First-principles data

## bare Ge(001)-2×1 surface, reaction AlCl3(g) → AlCl2* + Cl* (dissociative adsorption; the two halves go to the two atoms of one dimer) at whichever two nearby dimer atoms give the lowest path (bare Ge and bare Ge), slab model with a 2.56 nm² lateral cell
HSE06-D3(BJ)//r²SCAN+rVV10 results
remark: r2SCAN+rVV10 missed its lab check on barriers; the saddle may be that of another motion
activation barrier (from the adsorbed state): 0.51 eV
transition-state energy (relative to the separated reactants): -1.44 eV
reverse barrier: 0.05 eV
overall barrier (largest rise from any state to a later one): 0.51 eV

## TS for the homogeneous vapor-phase exchange of ligands that converts InCl3 and BBr3 into InBrCl2 and BBr2Cl, step 2 of 2 on the singlet surface
ωB97X-D3(BJ) results
B-Cl distance (bond that the reaction forms): 1.84 Å
B-Cl Mayer bond order (bond that the reaction forms): 1.02

## HfO2(001) (monoclinic, fluorinated, bridging F: 7.6 nm⁻²), Zn atom (bonded to 2 C, and to O of the surface) of intact adsorbed ZnEt2, surface coverage 0.95 nm⁻²
PBEsol ΔSCF on r²SCAN+rVV10 geometries results
remark: its lab check passed, but had no case like this; one of several forms of this termination; the surface is metastable, as it has a lower form; its calibration, in a metal, may not carry over
core-level Zn 2p3/2 binding energy (from the vacuum level of the adsorbate-free surface, calibrated to one measured line): 1027.21 eV

## gas-phase dissociation Hf(OMe)4(PMe3) → Hf(OMe)4 + PMe3
ωB97M-V//ωB97X-D3(BJ) results
remark: not checked against measurements
bond dissociation energy at 0 K: 0.49 eV

## gas-phase ion-pair formation e⁻ + TeH(OtBu) → Te(OtBu)⁺ + H⁻ + e⁻
CCSD(T)//ωB97X-D3(BJ) results
remark: not checked against measurements
thermochemical threshold energy at 0 K: 9.82 eV

## SiO2-covered GaN(1-100), O atom (bonded to 3 Si at 1.79 to 1.85 Å; 4.3 Å from the defect's centre; 4.5 Å into the amorphous SiO2 from the interface) at an O vacancy (charge +2; 5.5 Å into the amorphous SiO2 from the interface) in a stack
HSE06 ΔSCF results
remark: atoms' shifts narrowly missed their lab check; one small model of the interface
core-level O 1s binding-energy shift (relative to the same atom without the defect): 3.19 eV

## (111) facet of BaF2, reaction Ba* + 2 F* + 2 SiI4(g) → Ba vacancy + BaI2(g) + 2 SiFI3(g) at a top Ba atom (originally bonded to 7 F), periodic surface cell, 1.48 nm² in area
ωB97M-V//r²SCAN+rVV10 results
remark: r2SCAN+rVV10 missed its lab check on which materials etch
overall reaction energy per atom removed: 4.26 eV

## a single Ag adatom at a B step (with a triangular microfacet) of Zn(0001)
RPBE results
remark: the same calculation in r2SCAN+rVV10 missed its lab check on barriers
hopping barrier on the upper terrace: 0.018 eV
hopping barrier along the step's foot: 0.260 eV
barrier for descending the step by a hop, from its upper edge: 0.029 eV
Ehrlich-Schwoebel barrier by a hop (descent saddle less terrace saddle): -0.117 eV
barrier for descending the step by exchange, from its upper edge: 0.029 eV
Ehrlich-Schwoebel barrier by exchange (descent saddle less terrace saddle): -0.117 eV

## homogeneous gas reaction in which WO2Cl2 and AlH(CH3)2 swap ligands to yield WH(O)2Cl and Al(CH3)2Cl
ωB97X-D3(BJ) results
reaction entropy at 298 K and 1 bar: 9.1 J/(mol K)
zero-point contribution to the reaction enthalpy: 3.5 kJ/mol

## interstitial H near the interface of HfO2 on Si(001), 0.1 Å into the amorphous HfO2 from interface 2, the lower (001) face of Si against HfO2, bonded to 1 O at charge +1, bonded to 1 H at charge -1
HSE06 results
remark: one site in one model; its depth differs with its charge
net spin moment (charge state +1): 0.00 μB
length of the H atom's shortest bond, to O (charge state +1): 0.961 Å
intrinsic atomic orbital (IAO) charge of the H atom (charge state +1): 0.40 e

## a shorted capacitor of polar (Pca21) HfO2 (001) between Ti-ended TiN(111) electrodes, 8 cation planes thick, rock-salt TiN strained to fit the film, abrupt single-domain model, polarization counted from cubic fluorite, with 1/2 O added for each outermost cation at its top interface, polarized toward the top interface
RPBE on r²SCAN+rVV10 geometries results
remark: not checked against measurements
out-of-plane electric field in the film (negative if it opposes the polarization): -1.0 MV/cm

## F_S in free-standing monolayer 2H-WS2 under 4% biaxial tensile strain
r²SCAN+rVV10 results
remark: not checked against measurements
formation energy when neutral (from F2 gas and α-S): -0.16 eV